First-principles data

At the GGA-PBEsol level, the (11-20) facet of AlNiCo2 (R3m, rhombohedral) (3.8 Å slab) shows a mean distance to the nearest neighbour of 2.344 Å, a distance between the film's outermost nuclei of 2.998 Å and a shortest distance between two atoms of 2.203 Å.

At the HSE level, BaAu2GaGe (P4/nmm) (remark: doubtful: it includes the strain energy of another functional's geometry) shows an energy of formation of -0.54 eV per atom.